| Formula | Symmetry | Case | Theory | Remark | Result |
|---|---|---|---|---|---|
| ordered Ba₀.₅Sr₀.₅ZrO₃ | P4/mmm | - | RPBE | doubtful: it includes the strain energy of another functional's geometry | formation energy -3.07 eV/atom |
| CdSiTe2 | P-6m2 | - | rSCAN | doubtful: it includes the strain energy of another functional's geometry | formation energy 0.12 eV/atom |
| CoNiGeSi | Pmc2₁ | +3% uniaxial strain along [100], other dimensions held | LDA | - | computed VBM–CBM gap 0.00 eV |
| Te₃MoO₁₂ | Im-3m | - | PBEsol | doubtful | direction-averaged hole mass m_h (harmonic mean) 1.238 mₑ |
| LaBi₂FeO₆ | R3 | - | rSCAN | - | largest local magnetic moment (spin contribution) 4.075 μB |
| Ge2Si3 | R-3m | - | PET-OMat-S (machine-learned potential) | - | V/N 21.6 Å³/atom |
| ScNb₃ | P2/m | -1% uniaxial strain along [100] | r2SCAN | - | average DOS within approximately ±0.2 eV of the Fermi level 1.246 states/eV per atom |
| Ta₂NbCo₉ | P-3m1 | - | PET-MAD-S 1.6 (machine-learned potential) | - | V/N 11.7 Å³/atom |